First-principles data

the reactant complex for gas-phase abstraction from RhH(CO)$_4$ by atomic fluorine to give Rh(CO)$_4$ and HF (spin doublet) was studied in PW6B95-D3(BJ)//ωB97X-D3(BJ) (remark: not checked against measurements), where its enthalpy at 298 K with respect to the infinitely separated reactants equals -167.3 kJ mol⁻¹. Within PW6B95-D3(BJ)//ωB97X-D3(BJ), the ZrCl$_4$···HN(CH$_3$)$_2$ reactant complex on the gas-phase protonolysis pathway to Zr(N(CH$_3$)$_2$)Cl$_3$ + HCl (singlet spin state) (remark: not checked against measurements) is found to have an enthalpy at 298 K with respect to the infinitely separated reactants of -101.4 kJ mol⁻¹. Within r²SCAN-D4//ωB97X-D3(BJ), the reactant complex of the gas-phase ligand exchange MoO2(acac)2 + BH3 → MoH(O)2(acac) + BH2OC(CH3)(CHC(CH3)(O)) (singlet; acac: acetylacetonate) (remark: not checked against measurements) is found to have an enthalpy at 298 K with respect to the infinitely separated reactants of -98.0 kJ mol⁻¹. the reactant complex of the gas-phase protolysis Pt(CH3)2(cod) + CH3CH2OH → Pt(CH3CH2O)(CH3)(cod) + CH4 (singlet; cod: 1,5-cyclooctadiene) was studied in PBE0-D3(BJ)//ωB97X-D3(BJ) (remark: not checked against measurements), where its enthalpy at 298 K with respect to the infinitely separated reactants equals -28.5 kJ mol⁻¹. Within ωB97M-V//ωB97X-D3(BJ), the Ta(OH)I$_4$···H$_2$O precursor complex on the gas-phase protolysis pathway to Ta(OH)$_2$I$_3$ + HI (singlet spin state) (remark: not checked against measurements) is found to have an enthalpy at 298 K with respect to the infinitely separated reactants of -77.5 kJ mol⁻¹. the reactant complex of the gas-phase protolysis ScCp2Cl + CH3OH → Sc(CH3O)CpCl + CpH (singlet) was studied in PBE0-D3(BJ)//ωB97X-D3(BJ) (remark: not checked against measurements), where its enthalpy at 298 K with respect to the infinitely separated reactants equals -74.9 kJ mol⁻¹. the reactant complex (RC) for the insertion reaction NiCl$_2$ + SiF$_2$ → Ni(SiClF$_2$)Cl in the gas phase (in the S = 1 spin state) was studied in PW6B95-D3(BJ)//ωB97X-D3(BJ) (remark: not checked against measurements), where its enthalpy at 298 K with respect to the infinitely separated reactants equals -69.2 kJ mol⁻¹. an intermediate in the gas-phase ligand-exchange reaction WOF$_4$ + In(CH$_3$)$_3$ → WO(CH$_3$)F$_3$ + In(CH$_3$)$_2$F (spin singlet, original and newly formed bonds coexisting) was studied in PW6B95-D3(BJ)//ωB97X-D3(BJ) (remark: not checked against measurements), where its enthalpy at 298 K with respect to the infinitely separated reactants equals -35.8 kJ mol⁻¹.